DFT results

Compound	Space group	Case	Theory	Remark	Substitution energy E_sub [eV]
Hg5 Se7 Zn2	P1	S-for-Se substitution (site 2 of 4), 1 in 14	DFT (PBEsol)	-	0.0
La2Ag2Al3	C2/m	Ni substituting for Al (5-fold site), 1 in 12	DFT (PBEsol)	-	0.3
Pb3S2Se	P4/mmm	Sb substituting for Pb (next to 5 S and 1 Se), 1 in 12	HSE06 hybrid DFT	doubtful: it includes the strain energy of another functional's geometry	1.4
A15 Mo₃Pt	-	Sn-for-Pt substitution, 1 in 8	r2SCAN meta-GGA	-	0.7
Ir1 Nb6 Sn1	Pm-3	Ga-for-Sn substitution, 1 in 4	r2SCAN meta-GGA	-	-0.6
Co3Se4	I41/amd	P substituting for Se, 1 in 16	DFT (PBEsol)	-	0.1
antimonselite (antimony selenide)	-	I-for-Se substitution (3-fold site), 1 in 24	DFT-LDA	doubtful: it includes the strain energy of another functional's geometry	0.0
K2HfTaO6	Fm-3m	Ca substituting for K, 1 in 8	DFT (PBEsol)	-	-4.1
Fe5 Ni4	I4/mmm	Ru-for-Fe substitution (next to 4 Fe and 8 Ni), 1 in 15	PET-OMat-S (machine-learned potential)	-	0.3
ferroelectric rubidium dihydrogen phosphate	Fdd2	N-for-O substitution (next to 1 H and 1 P), 1 in 16	SevenNet-l3i5 (machine-learned potential)	-	4.6
C1 Ge8 Sn5	Cm	Pb-for-Sn substitution (site 5 of 5), 1 in 15	r2SCAN meta-GGA	-	0.6
strontium zirconate	Pnma	In-for-Zr substitution, 1 in 8	HSE06 hybrid DFT	doubtful: it includes the strain energy of another functional's geometry	8.8
LiZrPdAl	F-43m	Y substituting for Zr, 1 in 8	DFT (PBEsol)	-	0.4
B2 Ba1 Ir2	I4/mmm	O-for-B substitution, 1 in 10	SevenNet-0 (machine-learned potential)	-	-2.4
Al6 Cu7	R-3m	Pd-for-Cu substitution (12-fold site), 1 in 28	SOGGA	doubtful: it includes the strain energy of another functional's geometry	-1.0
Mo1 Ru1 V1	P4/nmm	Fe-for-vanadium substitution, 1 in 8	r2SCAN+rVV10	-	1.1
Ag1 Au7 Sb2 Sn2	C2/m	Ge-for-Sn substitution, 1 in 8	r2SCAN meta-GGA	-	0.4
Ba2 Ga3 Sn5	C222	Al-for-Sn substitution (site 1 of 4), 1 in 15	r2SCAN meta-GGA	-	0.3
Ge9 Si7	P3m1	Sb-for-Ge substitution (site 6 of 9), 1 in 27	optB88-vdW	doubtful: it includes the strain energy of another functional's geometry	1.1
B2 nickel monoaluminide	-	Cd-for-Ni substitution, 1 in 16	MACE-MPA-0 (machine-learned potential)	-	2.8
zinc blende mercury telluride	-	Se-for-Hg substitution, 1 in 16	r2SCAN+rVV10	-	1.4
Sn3Si4Ge7	R3	Sb substituting for Ge (site 2 of 3), 1 in 14	vdW-DF3-opt2	doubtful: it includes the strain energy of another functional's geometry	0.6
ferric arsenate	C2	Sn-for-Fe substitution, 1 in 4	SCAN+rVV10	doubtful: it includes the strain energy of another functional's geometry	1.1
WMoS2Se2	Pmn21	Nb substituting for W, 1 in 4	r2SCAN meta-GGA	doubtful: it includes the strain energy of another functional's geometry	-0.9